Compound & Symmetry & System & Theory & Remark & Result \\
\hline
gallium telluride & - & neutral gallium vacancy defect (Vac_Ga) in a sheet, under +2.4% of biaxial strain in its plane, 36-atom cell & GGA-PBE & doubtful & work function φ 5.34 eV \\
RuO2 & P42/mnm & P substituting for O, 1 in 16 & GGA-PBEsol & - & substitution energy 3.43 eV \\
TiPd2Ag & Pmmn & - & EAM (force field) & - & minimum optical phonon frequency ω_min at the Γ point (imaginary modes negative) 72.80 cm-1 \\
orthorhombic TiNiSi (001) & Pnma, #62 & 10.5 Å film & LDA & - & work function φ 3.80 eV \\
Y2Al3InN6 & C2/m & - & PET-OMat-S (machine-learned potential) & - & θD^el 646.7 K \\
Ga2 In2 Sr1 & Imm2, #44 & - & GGA-PBE & - & electronic density of states near the Fermi level (within about 0.2 eV) 0.302 states/eV per atom \\
Pt2AuAg & C2/m & (010) surface, 8.4 Å film & WC & doubtful: it includes the strain energy of another functional's geometry & specific surface energy 2.03 J m-2 \\
Mg2ZnO3 & P-3m1 & N substituting for O (next to 6 Mg), 1 in 27 & r²SCAN & - & net spin magnetic moment per cell 1 μ_B; largest local spin magnetic moment μ_spin 0.618 μ_B \\
gallium phosphide & R-3m, #166 & neutral phosphorus vacancy defect (Vac_P), 28-atom cell, Ga-rich & GGA-PBE & - & formation energy 1.89 eV \\
Mg4SSeTe2 & Pmm2 & - & LAK & doubtful: it includes the strain energy of another functional's geometry & enthalpy of formation -1.22 eV per atom \\
MAX-phase Ti2CGe & - & - & GGA-PBEsol & - & electronic density of states near the Fermi level (within about 0.4 eV) 0.387 states/eV per atom \\
AlBN2 & P3m1 & - & GGA-PBEsol & - & V/N 8.2 Å3/atom \\